DFT results

| formula | case | method | remark | result |
|---|---|---|---|---|
| 4H-SiC(0001), with one H on each top Si atom, after adsorbing 12.2 O per nm² | removal of one surface atom as CO2(g), 0.98 nm² supercell | HSE06//r²SCAN+rVV10 | not checked against measurements; a rebuilt layer, which a real surface needn't reach; an upper bound; on the hexagonally stacked one of this polytype's two terraces | lowest-energy removal cost among the sites examined, any ligands taken off the surface 8.70 eV |
| (111) BaF₂ | reaction BaI* + F* → Ba vacancy + BaFI(g) at a top Ba atom (originally bonded to 7 F), 1.48 nm² supercell | r²SCAN+rVV10 | not checked against measurements | desorption energy (E_des) of the etch product 5.92 eV |
| one Ti atom on free-standing graphene with a six-atom hole (one ring) whose 6 rim atoms each carry one H | - | RPBE on r²SCAN+rVV10 geometries | not checked against measurements | permeation barrier across the sheet, referenced to the landing site 1.07 eV |
| bare C54-phase TiSi₂(001) | C atom (in C3H9Pt; bonded to 3 H and Pt) of reacted Pt(MeCp)Me3 (split into C3H9Pt (on Si and Ti) and C6H7 (on Ti)), areal coverage of 0.64 per square nanometer | PBEsol ΔSCF on r²SCAN+rVV10 geometries | not checked against measurements; the thin slab distorts; the surface is metastable, as it has a lower form; other products may be lower | C 1s core-level shift with respect to C bound to 3 H and Pt in gaseous Pt(MeCp)Me3 after adding the adsorbate-free surface's work function -1.74 eV |
| a-Al₂O₃ (7.2 OH/nm²) | reaction O-H* + Hf(MeCp)2Me(OMe) → O-Hf(MeCp)2Me* + MeOH (Hf(MeCp)2Me(OMe) = methoxo(methyl)bis(methylcyclopentadienyl)hafnium), surface cell area 2.22 nm², p = 10 Pa | transition-state theory on HSE06-D3(BJ)//r²SCAN+rVV10 | r2SCAN+rVV10 missed its lab check on sticking probabilities; a lower path may exist; includes a rearrangement of the surface; one patch of a glass that a learned potential made; the slab has a lower form; with estimated vibrations | log k (base 10, k in s⁻¹) for the surface reaction from the adsorbed state at 250 °C 7.9 |
| cyclo[C(CH2CH3)(SiCl)CHCHCHCH] adsorbed on Ni/Si-terminated NiSi(010) (axes b < a < c) | - | rev-vdW-DF2 | - | shortest Si–Ni bond length between adsorbate and surface 2.34 Å; minimum Si-Si bond length between adsorbate and surface 2.35 Å; shortest C–Ni bond length between adsorbate and surface 2.18 Å; shortest C–Si bond length between adsorbate and surface 1.92 Å; maximum C–C bond distance in the adsorbate 1.56 Å; internal C-Si bond length of the adsorbate 1.98 Å |
| the reaction H2* + I* → HI* + H* on Si-terminated hexagonal MoSi2(10-11) | - | harmonic transition-state theory on r²SCAN+rVV10//rev-vdW-DF2 | the same calculation in rev-vdW-DF2 missed its lab check on barriers; the surface itself rearranges; DFT didn't follow the whole path | log10 k_fwd (s⁻¹ per site, unit coverages) at 200 °C -2.4; log10 k_fwd (s⁻¹ per site, unit coverages) at 300 °C -0.3; log10 k_fwd (s⁻¹ per site, unit coverages) at 400 °C 1.2 |
| bare Mo(110) vs. hydroxylated m-ZrO₂(1̄11), σ(μ-OH) = 4.5 nm⁻² | initial uptake of MoO2Cl2 after the inhibitor butylphosphonic acid (100 Pa; a layer with a one-molecule gap in each cell wherever it stays), under 10 Pa of precursor | transition-state theory on optB88-vdW//r²SCAN+rVV10 (no better than guessing on published processes) | r2SCAN+rVV10 missed its lab check on sticking probabilities; first steps on ideal surfaces, not a film's selectivity; this approach missed its lab check on selectivity; uptake on ZrO2 is rough | decadic logarithm of the uptake rate ratio r(Mo(110))/r(ZrO₂) at 250 °C -2.8 |
| borophosphosilicate glass (BPSG) with 3 B and 2 P atoms per 14 Si atoms (Si₂₈B₆P₄O₇₅ cell) | reaction P-O + H2 → P-H + H-O of one molecule with one P-O bond, one bond selected for low product energy, r = 1.57 Å, CN(attacked P) = 4 O, CN(leaving O) = 1 P + 1 Si, angle at the leaving atom 163° | PBE0-D3(BJ) on r²SCAN+rVV10 geometries | barely checked against measurements; the glass is a bond-switching model; probably about 0.2 eV too low, to judge by coupled cluster on molecules; the highest of 2 saddles; the H passes by way of another atom; a higher saddle may lie on the way | transition-state energy relative to the gas-phase molecule and pristine glass 2.16 eV; E_TS − E(lowest state of the molecule beside the bond) 2.27 eV |
| the reaction CH2CN* + O* → CHCN* + OH* on Cu(111) | - | rev-vdW-DF2 | - | transition-state C–H bond length for the bond being broken 1.39 Å; H···O distance in the TS geometry (bond making) 1.26 Å; absolute value of the transition-state imaginary frequency, frozen slab 1409 cm^-1; q_ads(TS), net Bader charge -1.42 e; zero-point energy contribution to the forward activation barrier -0.16 eV |
| Si(111):H with one H per top Si | etch step (*Si)3SiF + HCl(g) → (*Si)2SiClF + *SiH (HCl breaking the Si-Si back bond), 1.15 nm² supercell | ωB97M-V//r²SCAN+rVV10 with a CCSD(T) cluster correction | r2SCAN+rVV10 missed its lab check on barriers | barrier height measured from the adsorbed state 2.08 eV; transition-state energy vs. reactants at infinite separation 1.87 eV; E_b,rev 2.01 eV |
| CF3COOH adsorbed on bare TiN(100) | coverage 0.86 per nm², reacted: split into C2O2F3 (on Ti) and H (on N), 1 O-H bond opened | vdW-DF2 | the same calculation in r2SCAN+rVV10 missed its lab check; other products may be lower | reaction energy for chemisorption from the gas, with reaction at the surface (negative = exothermic) -1.93 eV |